HSE06 on r²SCAN geometries predicts that a Zn atom (bonded to 4 O at 1.87 to 2.14 Å) in amorphous InGaZnO4 (cooled at 3 K/ps) (defect-free, quenched sample 4) (remark: such values missed their lab check; a learned potential made the glass) has a QCC C_Q for Zn-67 of -25.8 MHz.